Simulation summary

Task: estimate the r2SCAN+rVV10 result for the reaction Si-Si + HF → Si-F + H-Si of one molecule with one Si-Si bond in hydrogenated amorphous silicon carbide (a-SiC:H, 42 at.% H, Si40C44H60 cell) (lowest located in a site search for this bond type) (remark: barely checked against measurements; the glass is a bond-switching model; probably about 0.2 eV too low, to judge by coupled cluster on molecules).
Answer: transition-state energy (relative to the free gas and the empty glass) 0.67 eV

Q: What does HSE give for the nitrogen-vacancy pair (N_O–v_Al) in θ-Al2O3 [C2/m] (charge-state-specific ground-state geometry) (remark: the supercell may bias an open shell's anisotropy; not checked against measurements)?
A: The transition level above the valence band top at a hydrostatic volume change of -1.5% (0/-2) is 2.604 eV, the transition level above the valence band top at a hydrostatic volume change of +1.5% (0/-2) is 2.653 eV, the transition level above the valence band top at -2% biaxial strain in the (001) plane (0/-2) is 2.573 eV, the transition level above the valence band top at +2% biaxial strain in the (001) plane (0/-2) is 2.662 eV, the transition level above the valence band top at -1% strain under uniaxial stress along [100] (0/-2) is 2.674 eV and the transition level above the valence band top at +1% strain under uniaxial stress along [100] (0/-2) is 2.584 eV.

Task: estimate the optB88-vdW//rev-vdW-DF2 result for the reaction Ru(Cp)* + H* → Ru* + CpH* on Ru(0001) (remark: this method puts whole depositions too far uphill).
Answer: reaction energy (each species adsorbed separately) 0.69 eV

Q: What does HSE06 (partly with r2SCAN force constants) + T-matrix and Boltzmann transport give for a carbon interstitial (C_i) in 2H-AlN (direction-averaged, defect charge +2, carrier-phonon scattering not included) (remark: the same calculation in r2SCAN missed its lab check on dopants that give free carriers; the defect's scattering is probably a little low; from a small supercell, whose images affect the defect strongly; rough, as a distortion around the defect is nearly unstable)?
A: The lattice thermal conductivity at 300 K (1e17 defects/cm³) is 338 W/(m K), the lattice thermal conductivity at 300 K (1e18 defects/cm³) is 322 W/(m K), the lattice thermal conductivity at 300 K (1e19 defects/cm³) is 240 W/(m K), the lattice thermal conductivity at 300 K (1e20 defects/cm³) is 101 W/(m K) and the lattice thermal conductivity at 300 K (1e21 defects/cm³) is 29.4 W/(m K).

Q: What does transition-state theory on r2SCAN+rVV10 give for (dimethylamino)trimethylsilane adsorbed on clean W(110) (1.13 nm² slab cell, gas phase at 10 Pa)?
A: The log10 of the equilibrium fractional coverage by the intact molecule, ignoring reactions (250 °C) is -1.9.

Q: What does rev-vdW-DF2 give for Mo/N-terminated β-Mo2N(001) with adsorbed Mo(NH3)(PF3)5 (remark: this method missed its lab check)?
A: The formation energy (against Mo(s), HF(g), PH3(g), NH3(g) and H2(g)) is -10.80 eV.

Task: estimate the PBEsol ΔSCF on r2SCAN+rVV10 geometries result for a C atom (in C5MoO5; bonded to O and Mo; one of 2 alike) of the adsorbed product of the step Mo(CO)6 → Mo(CO)5* + CO* on clean Pt(111) (at a coverage of 0.94/nm²) (remark: not checked against measurements; the program warned about the relaxation's electronic state; the product may have lower forms).
Answer: core-level C 1s binding-energy shift (relative to C bonded to O and Mo in gaseous hexacarbonylmolybdenum, after adding the adsorbate-free surface's work function) -1.87 eV

Task: estimate the r2SCAN+rVV10//rev-vdW-DF2 result for CH3NCH2 on Si-terminated MnP-type RhSi(011), axes b < a < c (remark: the same calculation in rev-vdW-DF2 missed its lab check).
Answer: adsorption energy (negative if bound) -1.65 eV and formation energy (against CH4(g), NH3(g) and H2(g)) 1.84 eV